Computed values

| crystal | system | method | remark | result |
|---|---|---|---|---|
| a-HfO2 slab with 6.7 surface OH per nm² | reaction C6H6N* + H* → aniline at a full inhibitor layer of aniline (bound by aniline + OH* → C6H6N* + H2O; 4.2 per nm²), 1.19 nm² cell | transition-state theory on optB88-vdW//r2SCAN+rVV10 | r2SCAN+rVV10 missed its lab check on layers' densities and losses; a higher saddle may lie on the way; an unconfirmed saddle; one patch of a glass that a learned potential made; other bonds change too; the loss may only thin the layer; with estimated vibrations | log10 of the net turnover frequency in s⁻¹ at 150 °C, neglecting competing reactions 0.9; log10 of the net turnover frequency in s⁻¹ at 250 °C, neglecting competing reactions 4.2; log10 of the net turnover frequency in s⁻¹ at 350 °C, neglecting competing reactions 6.4; log10 of the net turnover frequency in s⁻¹ at 450 °C, neglecting competing reactions 7.9 |
| bare (110) face of tungsten | reaction Mo(MeCp)(CO)2(NO) → O* + C8H7MoNO2* (Mo(MeCp)(CO)2(NO) = dicarbonyl(methylcyclopentadienyl)(nitrosyl)molybdenum) at a full inhibitor layer of butanethiol (bound by BuSH → C4H9* + S* + ½ H2; 2.7 per nm²), 1.48 nm² cell, gas at 10 Pa | transition-state theory on r2SCAN+rVV10 | not checked against measurements; from a constrained structure, not a true saddle; its electronic state is in doubt; the inhibitors move aside, over an unknown barrier; the top may be a constrained point on the way into the layer; with estimated vibrations | log10 of the net turnover frequency in s⁻¹ at 150 °C, neglecting competing reactions -6.2; log10 of the net turnover frequency in s⁻¹ at 250 °C, neglecting competing reactions -5.4; log10 of the net turnover frequency in s⁻¹ at 350 °C, neglecting competing reactions -4.8 |
| bare Cu(111) | reaction HfCp2Me2 → C12H15Hf* + H* (by C-H scission; HfCp2Me2 = bis(cyclopentadienyl)dimethylhafnium), 0.88 nm² cell, gas at 10 Pa | transition-state theory on optB88-vdW//r2SCAN+rVV10 | r2SCAN+rVV10 missed its lab check on sticking probabilities; assumes that the H is carried off; with estimated vibrations | log10 of the net turnover frequency in s⁻¹ at 150 °C, neglecting competing reactions -8.0; log10 of the net turnover frequency in s⁻¹ at 250 °C, neglecting competing reactions -6.8; log10 of the net turnover frequency in s⁻¹ at 350 °C, neglecting competing reactions -6.0; log10 of the net turnover frequency in s⁻¹ at 450 °C, neglecting competing reactions -5.4 |
| amorphous Si3N4 with 4.3 NH2 and 4.3 NH per nm² | reaction N-H* + Hf(NMe2)4 → N-Hf(NMe2)3* + HNMe2 (Hf(NMe2)4 = tetrakis(dimethylamido)hafnium) at a full inhibitor layer of methanesulfonic acid (bound by MeSO3H + NH2* → CH3SO3* + NH3; 3.4 per nm²), less one molecule per cell,, 1.16 nm² cell, gas at 10 Pa | transition-state theory on ωB97M-V//r2SCAN+rVV10 | not checked against measurements; its edge-sharing tetrahedra may be unusually reactive; one patch of a glass that a learned potential made; the slab has a lower form; with estimated vibrations | log10 of the net turnover frequency in s⁻¹ at 150 °C, neglecting competing reactions -10.2; log10 of the net turnover frequency in s⁻¹ at 250 °C, neglecting competing reactions -9.7; log10 of the net turnover frequency in s⁻¹ at 350 °C, neglecting competing reactions -9.4 |
| bare (100) face of TiN | reaction [Cl]* + Ru(EtCp)2 → EtCp* + [Cl]Ru(EtCp) (Ru(EtCp)2 = bis(ethylcyclopentadienyl)ruthenium) at a full inhibitor layer of chlorotrimethylsilane (bound by SiMe3Cl → SiC3H9* + Cl*; 2.2 per nm²), 1.78 nm² cell, gas at 10 Pa | transition-state theory on optB88-vdW//r2SCAN+rVV10 | not checked against measurements; from a constrained structure, not a true saddle; the reference layer relaxed to a lower form; with estimated vibrations | log10 of the net turnover frequency in s⁻¹ at 150 °C, neglecting competing reactions -41.1; log10 of the net turnover frequency in s⁻¹ at 250 °C, neglecting competing reactions -32.8; log10 of the net turnover frequency in s⁻¹ at 350 °C, neglecting competing reactions -27.1 |
| amorphous SiO2 with 4.1 OH per nm² | reaction [C2F3O2]* + MoCl5 → Cl* + [C2F3O2]MoCl4 at a full inhibitor layer of CF3COOH (bound by CF3COOH + OH* → C2O2F3* + H2O; 3.4 per nm²), 1.45 nm² cell, gas at 10 Pa | transition-state theory on HSE06-D3(BJ)//r2SCAN+rVV10 | not checked against measurements; one patch of a glass that a learned potential made; the slab has a lower form; with estimated vibrations | log10 of the net turnover frequency in s⁻¹ at 250 °C, neglecting competing reactions -14.3; log10 of the net turnover frequency in s⁻¹ at 400 °C, neglecting competing reactions -11.3; log10 of the net turnover frequency in s⁻¹ at 550 °C, neglecting competing reactions -9.3 |
| a-Al2O3 slab with 7.2 surface OH per nm² | reaction Mo(CO)6 → Mo(CO)5* + CO at a full inhibitor layer of trichloro(propyl)silane (bound by Si(nPr)Cl3 + H* → SiC3H7Cl2* + HCl; 2.7 per nm²), 1.11 nm² cell, gas at 10 Pa | transition-state theory on r2SCAN+rVV10 | not checked against measurements; a higher saddle may lie on the way; one patch of a glass that a learned potential made; the slab has a lower form; with estimated vibrations | log10 of the net turnover frequency in s⁻¹ at 150 °C, neglecting competing reactions -35.1; log10 of the net turnover frequency in s⁻¹ at 250 °C, neglecting competing reactions -28.5; log10 of the net turnover frequency in s⁻¹ at 350 °C, neglecting competing reactions -23.9 |
| bare Mo(110) | reaction C5H13O2Si* + H2O → C5H14O3Si + H* at a full inhibitor layer of trimethoxy(propyl)silane (bound by Si(nPr)(OMe)3 → SiC5H13O2* + CH2O* + ½ H2; 2.0 per nm²), 1.54 nm² cell, gas at 10 Pa | transition-state theory on r2SCAN+rVV10 | this method missed its lab check on layers' densities and losses; a higher saddle may lie on the way; a lower path may exist; the loss may only thin the layer; with estimated vibrations | log10 of the net turnover frequency in s⁻¹ at 150 °C, neglecting competing reactions -15.5; log10 of the net turnover frequency in s⁻¹ at 250 °C, neglecting competing reactions -12.3; log10 of the net turnover frequency in s⁻¹ at 350 °C, neglecting competing reactions -10.1; log10 of the net turnover frequency in s⁻¹ at 450 °C, neglecting competing reactions -8.4 |
| Cu2O(100) model of the Cu native oxide, with 5.6 bridging OH sites per nm² | reaction O-H* + Ru(tmm)(CO)3 → O-Ru(CO)3(tmm·H)* (Ru(tmm)(CO)3 = tricarbonyl(trimethylenemethane)ruthenium) at a full inhibitor layer of butylphosphonic acid (bound by BuPO3H2 + OH* → PC4H10O3* + H2O; 5.6 per nm²), less one molecule per cell,, 1.43 nm² cell, gas at 10 Pa | transition-state theory on optB88-vdW//r2SCAN+rVV10 | not checked against measurements; from a constrained structure, not a true saddle; the final products' energy is unknown; the reference layer relaxed to a lower form; with estimated vibrations | log10 of the net turnover frequency in s⁻¹ at 150 °C, neglecting competing reactions -55.8; log10 of the net turnover frequency in s⁻¹ at 250 °C, neglecting competing reactions -45.3; log10 of the net turnover frequency in s⁻¹ at 350 °C, neglecting competing reactions -38.1 |
| bare (0001) face of ruthenium | reaction MoCl5 → MoCl4* + Cl* at a full inhibitor layer of ethanol (bound by EtOH → C2H5O* + ½ H2; 5.7 per nm²), less one molecule per cell,, 1.57 nm² cell, gas at 10 Pa | transition-state theory on r2SCAN+rVV10 | not checked against measurements; an unconfirmed saddle; the inhibitors move aside, over an unknown barrier; the product can fall back, so it assumes a further step that takes 1 s; with estimated vibrations | log10 of the net turnover frequency in s⁻¹ at 250 °C, neglecting competing reactions -3.8; log10 of the net turnover frequency in s⁻¹ at 400 °C, neglecting competing reactions -2.8; log10 of the net turnover frequency in s⁻¹ at 550 °C, neglecting competing reactions -2.2 |
| Si(100)-(2×1) with H-Si-Si-H surface dimers (one H per dimer atom) | reaction B2H6 → B2H5* + H* (opening one of the surface's Si-Si bonds), 1.18 nm² cell, gas at 10 Pa | transition-state theory on optB88-vdW//r2SCAN+rVV10 | r2SCAN+rVV10 missed its lab check on sticking probabilities; a lower path may exist; with estimated vibrations | log10 of the net turnover frequency in s⁻¹ at 150 °C, neglecting competing reactions -28.6; log10 of the net turnover frequency in s⁻¹ at 250 °C, neglecting competing reactions -22.7; log10 of the net turnover frequency in s⁻¹ at 350 °C, neglecting competing reactions -18.6; log10 of the net turnover frequency in s⁻¹ at 450 °C, neglecting competing reactions -15.7 |
| GaN(0001) with 75% of the surface Ga atoms bearing OH and 25% bearing H2O | reaction OH* + aniline → NHPh* + H2O, 1.05 nm² cell, gas at 10 Pa | transition-state theory on HSE06-D3(BJ)//r2SCAN+rVV10 | r2SCAN+rVV10 missed its lab check on sticking probabilities; other bonds change too; the polar slab has an unscreened field; the slab has a lower form | log10 of the net turnover frequency in s⁻¹ at 150 °C, neglecting competing reactions -7.1; log10 of the net turnover frequency in s⁻¹ at 250 °C, neglecting competing reactions -6.3; log10 of the net turnover frequency in s⁻¹ at 350 °C, neglecting competing reactions -5.8; log10 of the net turnover frequency in s⁻¹ at 450 °C, neglecting competing reactions -5.5 |
| a-Ta2O5 slab with 4.7 surface OH per nm² | reaction O-[C5H13O2Si]* + MoO2Cl2 → O-MoO2Cl* + [C5H13O2Si]Cl at a full inhibitor layer of trimethoxy(propyl)silane (bound by Si(nPr)(OMe)3 + H* → SiC5H13O2* + CH4O; 1.6 per nm²), less one molecule per cell,, 1.27 nm² cell, gas at 10 Pa | transition-state theory on HSE06-D3(BJ)//r2SCAN+rVV10 | not checked against measurements; an unconfirmed saddle; one patch of a glass that a learned potential made; the separated products may be too high; the slab has a lower form; with estimated vibrations | log10 of the net turnover frequency in s⁻¹ at 250 °C, neglecting competing reactions -8.4; log10 of the net turnover frequency in s⁻¹ at 400 °C, neglecting competing reactions -6.7; log10 of the net turnover frequency in s⁻¹ at 550 °C, neglecting competing reactions -5.6 |
| clean (001) surface of C54-TiSi2 | reaction Ru(chd)(CO)3 → Ru(CO)3* + chd* (with further changes of bonds; Ru(chd)(CO)3 = tricarbonyl(1,3-cyclohexadiene)ruthenium), 1.57 nm² cell, gas at 10 Pa | transition-state theory on r2SCAN+rVV10 | this method missed its lab check on sticking probabilities; a lower path may exist; includes a rearrangement of the surface; other bonds change too; the adsorbed molecule has a nearly broken bond; the product can fall back, so it assumes a further step that takes 1 s; the slab has a lower form | log10 of the net turnover frequency in s⁻¹ at 150 °C, neglecting competing reactions -3.1; log10 of the net turnover frequency in s⁻¹ at 250 °C, neglecting competing reactions -2.0; log10 of the net turnover frequency in s⁻¹ at 350 °C, neglecting competing reactions -1.3; log10 of the net turnover frequency in s⁻¹ at 450 °C, neglecting competing reactions -0.7 |
| hydroxylated monoclinic ZrO2(-111), with 4.5 bridging OH per nm² | reaction O-H* + Ru(dmbd)(CO)3 → O-Ru(CO)3(dmbd·H)* (Ru(dmbd)(CO)3 = tricarbonyl(2,3-dimethylbutadiene)ruthenium), 1.33 nm² cell, gas at 10 Pa | transition-state theory on ωB97M-V//r2SCAN+rVV10 | r2SCAN+rVV10 missed its lab check on sticking probabilities; a higher saddle may lie on the way; a lower path may exist; the product can fall back, so it assumes a further step that takes 1 s; with estimated vibrations | log10 of the net turnover frequency in s⁻¹ at 150 °C, neglecting competing reactions -12.7; log10 of the net turnover frequency in s⁻¹ at 250 °C, neglecting competing reactions -13.2; log10 of the net turnover frequency in s⁻¹ at 350 °C, neglecting competing reactions -13.7; log10 of the net turnover frequency in s⁻¹ at 450 °C, neglecting competing reactions -14.0 |